Simulation summary

The (10-10) face of trigonal AgNiSn2 [P-3m1] (10.8 Å slab) was studied in DFT-PBE (remark: doubtful: the k-mesh, or the interpolation on it, may be too coarse), where its average DOS within approximately ±0.2 eV of the Fermi level equals 0.632 states/eV per atom.

The (010) face of orthorhombic ZrTiSi4 [Pmmn] (7.2 Å slab) was studied in DFT-PBEsol (remark: doubtful), where its average DOS within approximately ±0.2 eV of the Fermi level equals 0.359 states/eV per atom.

The (110) face of tetragonal Hf3TiC4 [P4/mmm] (9.1 Å slab) was studied in DFT-PBEsol, where its average DOS within approximately ±0.2 eV of the Fermi level equals 0.176 states/eV per atom.

Within DFT (LDA), a 2D slab of rhombohedral NbS2 [R-3m] (2 ML) is found to have an average DOS within approximately ±0.2 eV of the Fermi level of 0.570 states/eV per atom.

A (100) film of NiSi (about 8 Å thick, with Al for the outermost Si) was studied in DFT-PBE, where its average DOS within approximately ±0.2 eV of the Fermi level equals 0.546 states/eV per atom.

Within WC, WMoGeSi3 [Amm2] is found to have an average DOS within approximately ±0.2 eV of the Fermi level of 0.101 states/eV per atom.

orthorhombic CoMnAs2 [Pmn2_1] was studied in DFT (LDA), where its average DOS within approximately ±0.2 eV of the Fermi level equals 0.899 states/eV per atom, its near-E_F spin polarization equals -61.66 % and its maximum spin magnetic moment on a single atom equals 1.481 Bohr magnetons.

WMo [Cmmm] was studied in RPBE, where its average DOS within approximately ±0.2 eV of the Fermi level equals 0.530 states/eV per atom and its mean Fermi velocity ⟨v_F⟩ equals 7.837 10⁵ m/s.

Within DFT-PBE, the (001) surface of NiAl2 [Immm] (12.0 Å film) is found to have an average DOS within approximately ±0.2 eV of the Fermi level of 0.518 states/eV per atom.

The (11-20) surface of Ti2CS [P63/mmc] (7.9 Å film) was studied in DFT (LDA), where its average DOS within approximately ±0.2 eV of the Fermi level equals 0.496 states/eV per atom.

A thin film exposing the (001) face of PdAu (roughly 12 Å in thickness, a {111} face of the cubic parent, outermost palladium substituted with platinum) was studied in DFT (r2SCAN), where its average DOS within approximately ±0.2 eV of the Fermi level equals 0.739 states/eV per atom.

tetragonal CuCrTe2 [P-4m2] was studied in DFT (LDA), where its average DOS within approximately ±0.2 eV of the Fermi level equals 0.587 states/eV per atom, its mean Fermi velocity ⟨v_F⟩ equals 3.267 10⁵ m/s, its near-E_F spin polarization equals 99.97 % and its maximum spin magnetic moment on a single atom equals 3.400 Bohr magnetons.

fcc Pd was studied in DFT (r2SCAN), where its average DOS within approximately ±0.2 eV of the Fermi level equals 2.113 states/eV per atom and its mean Fermi velocity ⟨v_F⟩ equals 2.809 10⁵ m/s.

A 2D slab of rhombohedral ReSSe [R3m] (1L) was studied in PBE+D3(BJ), where its average DOS within approximately ±0.2 eV of the Fermi level equals 0.568 states/eV per atom.

The (110) face of β′-AuZn (11.2 Å slab) was studied in DFT (r2SCAN), where its average DOS within approximately ±0.2 eV of the Fermi level equals 0.249 states/eV per atom.

The (110) face of tetragonal CrB (4.1 Å slab) was studied in revPBE (remark: doubtful), where its average DOS within approximately ±0.2 eV of the Fermi level equals 0.708 states/eV per atom.